Within r2SCAN+rVV10, Li_i in monoclinic arsenic selenide (space group C2/m) (remark: this charge state isn't settled) is found to have a d_min(Li–Se), q = -1 of 2.67 Å.